Calculated properties

Crystal & Space group & Case & Theory & Remark & Result \\
\hline
GaAs & F$\bar{4}$3m, #216 & Sn_As at the (110) APB, after sliding sideways from the ideal structure, charge -1, relative to its site in the bulk & PBEsol on rescaled r2SCAN geometries (VASP) & not checked against measurements; the reference site may not be converged & site energy (1.1 Å from the fault's middle, beside 1 As and 3 Ga) -0.458 eV; site energy (3.0 Å from the fault's middle, beside 4 Ga) 0.075 eV \\
gaseous Ti(nBu)Cl3 & - & - & PBE0-D3(BJ) & - & Ti-C distance (centre to ligand) 2.020 Å; Ti-Cl distance (centre to ligand) 2.183 Å; intrinsic atomic orbital charge on the central Ti 1.24 e; Bader charge on the central Ti 2.00 e \\
H-terminated Ge(111) (one H per surface Ge atom) & - & etch step (*Ge)3GeF + HCl(g) → (*Ge)2GeClF + *GeH (HCl breaking the Ge-Ge back bond), 1.25 nm² cell & transition-state theory on RPBE//r2SCAN+rVV10 & r2SCAN+rVV10 missed its lab check on barriers & log10 of the rate of crossing the barrier in s⁻¹ (from the gas at 1 Torr, per free site, 25 °C) -29.7; log10 of the rate of crossing the barrier in s⁻¹ (from the gas at 1 Torr, per free site, 250 °C) -15.7; log10 of the rate of crossing the barrier in s⁻¹ (from the gas at 1 Torr, per free site, 600 °C) -8.1 \\
molecular O$_{2}$ trapped interstitially in an amorphous In/Ga/Zn oxide, In:Ga:Zn = 2:1:2 & - & - & DD-PBE0 & a learned potential made the glass; not checked against measurements, and a related check on crystals missed & standard deviation over sites beside voids of the effective correlation energy U 0.17 eV \\
Al-terminated RuAl(100) with one Al atom in the surface plane replaced by C & - & C relaxes off the site & BEEF-vdW on rescaled rev-vdW-DF2 geometries & the same calculation in rev-vdW-DF2 missed its lab check on pure metals & substitution energy (C taken from gaseous CH4 minus 2 H2, Al returned to solid Al) 2.89 eV; segregation energy (from the like site 5.8 Å deep, negative if this site is favored) -2.11 eV \\
an O vacancy in amorphous In-Ga-Zn oxide (In:Ga:Zn = 1:2:1) & - & 171-atom sample no. 1 & DFT-r2SCAN & a learned potential made the glass; not checked against measurements & long-range migration barrier from the deepest site (charge +2) 1.60 eV \\
polar orthorhombic HfO$_{2}$ (space group Pca2₁) & - & (101) film at -3% biaxial strain, single domain, axis 1 the long one and 3 along the polarization as counted from fluorite & DFT (LDA) & not checked against measurements & elastic constant C44 104 GPa; elastic constant C55 113 GPa; elastic constant C66 161 GPa \\
CaPd$_{2}$Ge$_{2}$ & I4/mmm, #139 & r2SCAN structure & LAK & - & ballistic conductance per area (across the (001) plane) 0.637 ×10¹⁵ S/m²; ballistic conductance per area (across the (100) plane) 0.671 ×10¹⁵ S/m²; ballistic conductance per area (across the (110) plane) 0.659 ×10¹⁵ S/m²; ballistic conductance per area (across the (101) plane) 0.678 ×10¹⁵ S/m²; ballistic conductance per area (across the (111) plane) 0.673 ×10¹⁵ S/m² \\